First-principles data

interstitial H near the Si(110)/SiO₂ interface (3.4 Å into the Si from interface 2, bonded to 2 Si at charge +1, bonded to 1 Si at charge -1) was studied in HSE06 (remark: one site in one model; its depth differs with its charge; this method missed its lab check), where its E_t − E_v (+1/-1), Si equals 0.89 eV, its (+1/-1) charge transition level below the CBM of Si equals 0.23 eV, its thermodynamic transition level ε(+1/-1) relative to the valence band maximum of amorphous SiO₂ equals 4.49 eV and its trap depth below the conduction band of amorphous SiO₂, +1/-1 transition equals 2.99 eV.
Within HSE06, interstitial H near the interface of Si3N4 on Si(001) (0.2 Å into the Si from interface 2, bonded to 1 N at charge +1, bonded to 1 Si at charge -1) (remark: one site in one model; one charge is only metastable; includes a wider rearrangement of the stack; its depth differs with its charge; this method missed its lab check) is found to have an E_t − E_v (+1/0), Si of 3.34 eV, a (+1/0) charge transition level below the CBM of Si of -2.22 eV, a thermodynamic transition level ε(+1/0) relative to the valence band maximum of amorphous Si₃N₄ of 4.78 eV, a trap depth below the conduction band of amorphous Si₃N₄, +1/0 transition of -0.33 eV, an E_t − E_v (+1/-1), Si of 1.67 eV and a (+1/-1) charge transition level below the CBM of Si of -0.54 eV.
interstitial H near the Si(001)/HfO₂ interface (7.9 Å into the Si from interface 2, the lower (001) face of Si against HfO2, bonded to 2 Si at charge +1, bonded to 1 Si at charge -1) was studied in HSE06 (remark: one site in one model; a metastable level; this method missed its lab check), where its E_t − E_v (0/-1), Si equals 0.71 eV, its (0/-1) charge transition level below the CBM of Si equals 0.41 eV, its thermodynamic transition level ε(0/-1) relative to the valence band maximum of amorphous HfO₂ equals 3.49 eV and its trap depth below the conduction band of amorphous HfO₂, 0/-1 transition equals 2.07 eV.
nitrogen vacancy near the Si₂N₂O/Si(001) interface (0.7 Å into the amorphous Si2N2O from interface 2, at a site bonded to 3 Si) was studied in TASK (remark: one site in one model; one charge is only metastable; the defect moves or rebonds away from this site; the same calculation in HSE06 missed its lab check), where its E_t − E_v (+1/0), Si equals 1.09 eV.
an O vacancy near the interfaces of HfO₂ over SiO₂ on Si(110) (0.6 Å into the amorphous SiO2 from interface 2, the first interface of SiO2 with HfO2, at a site bonded to 2 Hf + 1 Si) was studied in r2SCAN (remark: one site in one model; not converged with the cell's size; the same calculation in HSE06 missed its lab check), where its E_t − E_v (+2/0), Si equals 0.68 eV.
interstitial O near the Si(001)/Si₄O₅N₂ interface (5.0 Å into the amorphous Si4O5N2 from interface 2, bonded to 1 N + 1 Si at charge 0, bonded to 2 Si at charge -2) was studied in HISS (remark: one site in one model; its depth differs with its charge; the same calculation in HSE06 missed its lab check), where its E_t − E_v (0/-2), Si equals 0.83 eV.
Within TASK, an O vacancy near the interfaces of Hf₀.₅Zr₀.₅O₂ over SiO₂ on Si(001) (2.3 Å into the amorphous SiO2 from interface 3, the second interface of SiO2 with Hf0.5Zr0.5O2, at a site bonded to 2 Si) (remark: one site in one model; one charge is only metastable; includes a wider rearrangement of the stack; not converged with the cell's size; the same calculation in HSE06 missed its lab check) is found to have an E_t − E_v (+2/0), Si of -0.68 eV.
H-decorated N_Si near the (001) Si–Al₂O₃ interface (3.5 Å into the Si from interface 1, the upper (001) face of Si against Al2O3) was studied in HSE06 (remark: one site in one model; a metastable level; this method missed its lab check), where its E_t − E_v (-1/-2), Si equals 1.12 eV.